{"formula": "alpha-aluminium oxide", "sg": "R-3c", "case": "fluorine–hydrogen defect pair (F_O–H_i), overall spin moment 0 μB when the defect charge is +2, 1 μB when it is +1, metastable arrangement when it is +2", "xc": "HISS", "remark": "one charge is never the lowest (negative U); the pair isn't bound at some charges; such values missed their lab check", "relaxation energy in charge state +2, from the equilibrium geometry of charge state +1 [eV]": 4.97}
{"formula": "elemental silicon (Si)", "case": "platinum–carbon defect pair (Pt_Si–C_i), overall spin moment 0 μB when the defect charge is 0, 1 μB when it is -1, metastable arrangement when it is 0", "xc": "DD-r2SCAN", "remark": "the same atoms are lower as another defect; a lower electronic state was found; such values missed their lab check", "relaxation energy in charge state 0, from the equilibrium geometry of charge state -1 [eV]": 0.34, "dimensionless Huang–Rhys coupling constant S for the defect relaxing in charge state 0 from its charge -1 geometry": 16, "ħΩ (charge 0, 0/-1 configuration coordinate) [meV]": 21, "relaxation energy in charge state -1, from the equilibrium geometry of charge state 0 [eV]": 0.32, "dimensionless Huang–Rhys coupling constant S for the defect relaxing in charge state -1 from its charge 0 geometry": 15, "ħΩ (charge -1, 0/-1 configuration coordinate) [meV]": 22}
{"formula": "tetragonal strontium titanium oxide", "sg": "I4/mcm", "case": "cobalt substituting for titanium, overall spin moment 1 μB when the defect charge is 0, 2 μB when it is -1, metastable arrangement when it is -1", "xc": "HSE06", "remark": "the spin is unsure; a lower electronic state was found; depends on the cell's size; may include a distortion of the host itself; such values missed their lab check", "relaxation energy in charge state 0, from the equilibrium geometry of charge state -1 [eV]": 1.08, "dimensionless Huang–Rhys coupling constant S for the defect relaxing in charge state 0 from its charge -1 geometry": 24, "ħΩ (charge 0, 0/-1 configuration coordinate) [meV]": 36, "relaxation energy in charge state -1, from the equilibrium geometry of charge state 0 [eV]": 1.16, "dimensionless Huang–Rhys coupling constant S for the defect relaxing in charge state -1 from its charge 0 geometry": 23, "ħΩ (charge -1, 0/-1 configuration coordinate) [meV]": 43}
{"formula": "β-Si3N4", "sg": "P63/m", "case": "Ge on Si's site next to P on Si's site, net spin 0 μB at charge -1 and 1 μB at charge -2, in a metastable form at charge -2", "xc": "HSE06", "remark": "it has rearranged away from the named sites; one charge is never the lowest (negative U); from an extrapolated curve; such values missed their lab check", "relaxation energy in charge state -2, from the equilibrium geometry of charge state -1 [eV]": 1.18, "dimensionless Huang–Rhys coupling constant S for the defect relaxing in charge state -2 from its charge -1 geometry": 27}
{"formula": "low quartz (silicon dioxide)", "case": "fluorine–hydrogen defect pair (F_O–H_i), μ_tot(q = +1) = 1 μB, μ_tot(q = 0) = 0 μB", "xc": "r2SCAN", "remark": "one charge is never the lowest (negative U); from an extrapolated curve; such values missed their lab check", "relaxation energy in charge state +1, from the equilibrium geometry of charge state 0 [eV]": 1.98}
{"formula": "4H-carborundum", "sg": "P63mc", "case": "chlorine–vacancy defect pair (Cl_C–V_Si), C_h–Si_k site pair, total magnetization 2 μ_B (q = +1) and 1 μ_B (q = 0)", "xc": "r2SCAN", "remark": "the spin is unsure; such values missed their lab check", "relaxation energy in charge state +1, from the equilibrium geometry of charge state 0 [eV]": 0.28, "dimensionless Huang–Rhys coupling constant S for the defect relaxing in charge state +1 from its charge 0 geometry": 4.5, "ħΩ (charge +1, +1/0 configuration coordinate) [meV]": 51, "relaxation energy in charge state 0, from the equilibrium geometry of charge state +1 [eV]": 0.27, "dimensionless Huang–Rhys coupling constant S for the defect relaxing in charge state 0 from its charge +1 geometry": 4.1, "ħΩ (charge 0, +1/0 configuration coordinate) [meV]": 55}
{"formula": "C", "sg": "Fd-3m", "case": "vacancy of C next to interstitial H, net spin 2 μB at charge -1 and 1 μB at charge -2", "xc": "HISS", "remark": "such values missed their lab check", "relaxation energy in charge state -1, from the equilibrium geometry of charge state -2 [eV]": 0.14, "dimensionless Huang–Rhys coupling constant S for the defect relaxing in charge state -1 from its charge -2 geometry": 1.6, "ħΩ (charge -1, -1/-2 configuration coordinate) [meV]": 90, "relaxation energy in charge state -2, from the equilibrium geometry of charge state -1 [eV]": 0.14, "dimensionless Huang–Rhys coupling constant S for the defect relaxing in charge state -2 from its charge -1 geometry": 1.6, "ħΩ (charge -2, -1/-2 configuration coordinate) [meV]": 91}
{"formula": "zinc-blende CdTe", "sg": "F-43m", "case": "Mo on Cd's site, net spin 2 μB at charge +2 and 3 μB at charge +1", "xc": "HISS", "remark": "such values missed their lab check", "relaxation energy in charge state +2, from the equilibrium geometry of charge state +1 [eV]": 0.39, "dimensionless Huang–Rhys coupling constant S for the defect relaxing in charge state +2 from its charge +1 geometry": 43, "ħΩ (charge +2, +2/+1 configuration coordinate) [meV]": 9, "relaxation energy in charge state +1, from the equilibrium geometry of charge state +2 [eV]": 0.41, "dimensionless Huang–Rhys coupling constant S for the defect relaxing in charge state +1 from its charge +2 geometry": 42, "ħΩ (charge +1, +2/+1 configuration coordinate) [meV]": 9}